Simulation summary

We ran r2SCAN on r2SCAN+rVV10 geometries on a vacuum-separated ZrO$_{2}$ (001) slab containing 6 cation planes and constructed from the non-centrosymmetric orthorhombic structure (space group Pca2_1) (1 by 2 cell, polar axis c, positive face takes up 1 OH⁻ and negative face an equal number of H⁺ per 53 Å² cell) (remark: not checked against measurements; includes the effect of the field from its faces' net charge; rough, as the bare film leaves this phase) and found that its adsorption energy ΔE$_{ads}$ of H$_{2}$O on the bare slab, normalized per pair of surface charges added (negative if stabilizing) is 0.139 eV.
We ran HSE06 on a substitutional sodium impurity at the magnesium site next to a substitutional boron impurity at the magnesium site (NaMg–BMg) in rock-salt MgO (charge -1, spin 1/2, about Cs symmetry, nucleus: O with 5 Mg at 1.95 to 2.05 Å, 2.75 Å from the atom with the most spin, mean of 2 alike) and found that its ¹⁷O isotropic hyperfine coupling constant is -45.9 MHz, its electron–nuclear dipolar coupling constant T for ¹⁷O (A∥ = A$_{iso}$ + 2T) is -4.66 MHz, its nuclear quadrupole coupling constant of ¹⁷O is 1.72 MHz, its asymmetry of the EFG tensor is 0.13, its N↑ − N↓ in the atom's Voronoi cell is 0.043 electrons and its s-projected spin magnetization within the atom's PAW sphere is 0.005 electrons.
We ran DD-RSH-CAM on a substitutional lead impurity at the aluminum site (PbAl) in ordered In$_{0.25}$Al$_{0.75}$As (space group P-43m, cubic) (atomically ordered alloy) (remark: this method missed its lab check on levels) and found that its zero-phonon line (ZPL) for hole capture at q = 0 is 1.51 eV, its relaxation energy for hole capture in charge state 0 is 0.21 eV, its ⟨ħω⟩ (h⁺ capture, initial q = 0) is 27 meV, its Huang–Rhys factor (lower bound) for hole capture in the 0 charge state is 7.7, its ΔE$_{b}$ (classical, nonradiative hole capture, q = 0) is 2.03 eV and its photoluminescence peak energy for radiative recombination of a valence-band hole with the defect in charge state 0 is 1.30 eV.
When the aqueous oxidation of the Ge-Si bond of GeH2(OH)-SiH3 (a cluster model of SiGe) by H2O2 with NH3 (3 further explicit waters, etchant at 1 mol/L, its parts already together, multistep oxidation) is calculated with ωB97M-V/SMD//B3LYP-D4 (remark: this method missed its lab check), the electronic complexation energy (reactant complex minus separated reactants) is -30.4 kJ/mol, the electronic energy of the first transition state (Si-O bond formation) relative to the separated reactants is -13.8 kJ/mol, the electronic energy of the intermediate before bond cleavage, relative to separated reactants is -25.7 kJ/mol, the electronic energy of the second transition state relative to the separated reactants (Ge-O forms, Ge-Si breaks, O-O breaks and 2 H transfers) is 7.0 kJ/mol and the ΔE$_{elec}$ of the product complex vs. separated reactants is -491.9 kJ/mol.
When the reaction Ir(C2H4)2(Cp)* → Ir(C2H4)2* + (Cp)* on Ir(211) is calculated with harmonic transition-state theory on optB88-vdW//rev-vdW-DF2 (remark: the same calculation in rev-vdW-DF2 missed its lab check on barriers; the saddle has no imaginary mode on a rigid slab; it probably has a faster way to split), the log10(k$_{rev}$/s⁻¹) at 300 °C, per site at unit coverages is 5.7.
When a substitutional niobium impurity at the hafnium site next to a substitutional barium impurity at the hafnium site (NbHf–BaHf) in monoclinic HfO$_{2}$ (space group P2$_{1}$/c, monoclinic) (most stable geometry for each charge state) is calculated with HSE06 (remark: the pair may not be bound; the supercell may bias an open shell's anisotropy; it may have changed its form; not checked against measurements), the variation in defect formation energy with Fermi level at the top of the valence band, charge state -3, isotropic volume change of +1.5% is -429 meV and the formation enthalpy change of the defect in charge state -3 with -2% equibiaxial strain in the (001) plane, Fermi energy at the valence-band edge is 897 meV.
We ran binary-encounter-Bethe (BEB) theory on G0W0 levels//ωB97X-D3(BJ) on gaseous FeI (name: iron monoiodide) (remark: not checked against measurements; a ground state's spin is unsure) and found that its total ionization cross section at an incident electron energy of 50 eV is 9.84 Å², its total ionization cross section at an incident electron energy of 70 eV is 9.71 Å², its total ionization cross section at an incident electron energy of 100 eV is 9.04 Å², its total ionization cross section at an incident electron energy of 200 eV is 6.95 Å², its total ionization cross section at an incident electron energy of 500 eV is 4.11 Å² and its total ionization cross section at an incident electron energy of 1000 eV is 2.53 Å².
When the reaction S-H* + Si2Cl6 → S-Si(SiCl3)Cl2* + HCl (first ligand exchange; SiCl3 = trichlorosilyl) on zinc-blende ZnS(110), with one H2S for each top Zn, a third of them split into SH and H (1.22 nm² cell) is calculated with r2SCAN+rVV10 (remark: the reference surface relaxed to a lower form), the bond distance of the new Si-S bond in the product state is 2.07 Å.
We ran DD-PBE0 on HSE06 geometries on a substitutional yttrium impurity at the hafnium site next to a substitutional fluorine impurity at the oxygen site (YHf–FO) in hafnon (HfSiO$_{4}$) (charge +1, spin 1/2, about Cs symmetry, nucleus: Y with 7 O at 2.16 to 2.45 Å and 1 F at 2.30 Å, part of the defect, 2.45 Å from the atom with the most spin) (remark: the isotropic part lacks core polarization) and found that its A$_{iso}$(⁸⁹Y) is 3.02 MHz and its A$_{dip}$(⁸⁹Y) (A∥ = A$_{iso}$ + 2A_dip) is 0.06 MHz.
We ran HSE06 on r2SCAN+rVV10 geometries on perovskite BaTiO$_{3}$:Bi,Na (1 Bi_Ba + 1 Na_Ba per 8 f.u.) (lowest-energy configuration found, relaxed to zero stress, space group Cm) (remark: not checked against measurements; functionals give different space groups) and found that its theoretical energy band gap is 3.38 eV.
When tetragonal (P42/nmc) Hf0.5Zr0.5O2 with Al on 6.25% of the cation sites and H on 3.12% of the anion sites (stress-free, one quasi-random Hf15Zr15Al2O62H2 cell) is calculated with HSE06 (remark: not checked against measurements; the tetragonal cell is distorted, and is tetragonal only on average), the minimum pseudocubic lattice parameter is 5.064 Å, the intermediate-length cell edge in the pseudocubic setting is 5.065 Å and the length of the longest pseudocubic cell edge is 5.221 Å.
We ran r²SCAN on solute Na atoms in NbSi$_{2}$ (space group P6$_{2}$22, hexagonal) (chemical potentials bounded by the elemental phases or spontaneous vacancy formation, competing compounds not considered) (remark: this method missed its lab check) and found that its activation energy for Si-vacancy-mediated diffusion at equilibrium under Nb-rich conditions, referenced to the most stable site is 2.39 eV and its equilibrium E$_{a}$ for Si-vacancy-assisted diffusion from the ground-state site, Si-rich is 3.73 eV.
We ran ωB97M-V/SMD//B3LYP-D4 with 12 explicit outer waters on the aqueous-phase displacement of H2O from the [Pd(H2O)4]²⁺ ion by I⁻ to form [PdI(H2O)3]⁺ (remark: this method missed its lab check; the method's mean absolute error on like measurements is 2.5 log units; a structure keeps a stray imaginary mode) and found that its log10 of the complex formation constant at 25 °C is 7.0 and its standard Gibbs free energy change for the reaction at 25 °C is -40.1 kJ/mol.
When cleavage along the (111) plane of InAs (space group F-43m, cubic) (split across an interplanar gap of 2.65 Å, exposing indium on one face and arsenic on the opposite face) is calculated with r²SCAN (remark: not checked against measurements), the peak tensile stress in unrelaxed cleavage is 13.0 GPa and the separation δ at maximum traction is 0.6 Å.
We ran optB88-vdW//rev-vdW-DF2 on the elementary step Cu(CH$_{3}$N(CH$_{2}$)CH$_{2}$CH(CH$_{3}$)O)* → Cu* + CH$_{3}$N(CH$_{2}$)CH$_{2}$CH(CH$_{3}$)O* on θ-CuAl$_{2}$(101) with Al/Cu termination (remark: this method puts whole depositions too far uphill; the surface itself rearranges) and found that its reaction energy relative to isolated adsorbed species, without coadsorbate interactions is 0.07 eV.
When Na interstitial near the amorphous Al$_{2}$O$_{3}$/amorphous InGa$_{3}$Zn$_{2}$O$_{8}$ interface (1.5 Å into the amorphous InGa3Zn2O8 from interface 2, bonded to 5 O + 1 Zn at charge +1) is calculated with HISS (remark: one site in one model; shallow levels aren't counted; includes a wider rearrangement of the stack; the defect moves or rebonds away from this site), the equilibrium charge state over the entire bandgap of amorphous InGa$_{3}$Zn$_{2}$O$_{8}$ is 1 e.